Calculated properties

HSE run on LiBiS₂ (space group R3̄m) finished: magnetic moment per atom = 0.00 μB/atom
r²SCAN run on O3-type NaVS₂ finished: calculated density = 3.19 g/cm3, energy relative to the most stable decomposition products = -46 meV/atom, atomization energy per atom = 4.24 eV atom⁻¹
the learned potential PET-MAD, at its own relaxed structure and not DFT's run on K₄Sr₃Bi₃Se₁₀ (space group C2/m) finished: MLIP-optimized volume = 31.13 Å^3/atom, E_form (relaxed and evaluated with an ML potential) = -1.354 eV atom⁻¹, MLIP hull distance at the MLIP-optimized geometry = 39 meV/atom
r²SCAN+rVV10 run on LaThI₆ (space group Pm) finished: calculated density = 6.21 g/cm3, energy relative to the most stable decomposition products = 22 meV/atom, atomization energy per atom = 3.96 eV atom⁻¹, density of states at the Fermi level = 0.28 per eV per atom
r²SCAN+U run on MnBr₂ (manganous bromide) (space group C2/m) finished: calculated density = 4.34 g/cm3, energy relative to the most stable decomposition products = 29 meV/atom [experimental value: MnBr2 (CdI2 type, P-3m1): density 4.385 g/cm³ (298 K, pycnometry in toluene)]
r²SCAN run on NbMoO₄ (space group I4₁md) finished: magnetic moment per atom = 0.00 μB/atom
r²SCAN+U run on KSrCo2O4 (space group I-4) finished: maximum local magnetic moment = 2.81 μB, magnetization = 0.10 T, energy change from FM to the most stable non-FM ordering = -107 meV per magnetic atom
r²SCAN run on LaMn₄Sb₁₂ (space group Im3̄) finished: magnetic moment per atom = 0.00 μB/atom
HSE run on CdFeO3 (space group R-3) finished: magnetic moment per atom = 0.00 μB/atom
r²SCANh run on ThTeO₄ (space group P2/c) finished: magnetic moment per atom = 0.00 μB/atom
r²SCAN+rVV10 run on Li₅Fe₂N₄ (space group I222) finished: calculated density = 3.22 g/cm3, energy relative to the most stable decomposition products = 39 meV/atom, atomization energy per atom = 3.88 eV atom⁻¹
HSE06+D3 run on ZnAl2SiSb4 (space group I-42m) finished: volume per atom = 27.3 Å^3/atom
r²SCAN+rVV10 run on Sr₂ZnBi₂ (space group Pmmn) finished: calculated density = 6.58 g/cm3, energy relative to the most stable decomposition products = 9 meV/atom, atomization energy per atom = 2.98 eV atom⁻¹, density of states at the Fermi level = 0.02 per eV per atom
r²SCAN run on GdCo₂B₆ (space group Immm) finished: volume per atom = 8.8 Å^3/atom
r²SCAN run on BaSr2WO6 (space group F-43m) finished: calculated density = 6.28 g/cm3, energy relative to the most stable decomposition products = 86 meV/atom, atomization energy per atom = 5.97 eV atom⁻¹
r²SCAN+U+rVV10 run on SrCoI4 (space group I41/a) finished: magnetic moment per atom = 0.00 μB/atom
r²SCAN+rVV10 run on Mn₄Sb₂Se (space group P4₂/nmc) finished: magnetic moment per atom = 0.00 μB/atom
GGA-PBE run on MnV₂O₅ (space group Cmcm) finished: magnetic moment per atom = 0.00 μB/atom
HSE run on Rb₂TlAlF₆ (space group F4̄3m) finished: calculated E_g = 7.00 eV
GGA-PBE run on LiYbSn (space group F4̄3m) finished: calculated E_g = 0.00 eV
r²SCAN+U run on LaNdFe₂O₆ (space group Pmc2₁) finished: calculated density = 6.74 g/cm3, energy relative to the most stable decomposition products = 1 meV/atom
r²SCAN run on EuNbO3 (space group Pm-3m) finished: elastic shear modulus = 81.6 GPa, Young's modulus E = 215 GPa
r²SCAN run on Cu₆SnWS₈ (space group P4̄m2) finished: volume per atom = 18.7 Å^3/atom
HSE run on Ba4Sr2Ta2O11 (space group Cm) finished: calculated E_g^dir = 4.70 eV, calculated density = 6.41 g/cm3, energy relative to the most stable decomposition products = 15 meV/atom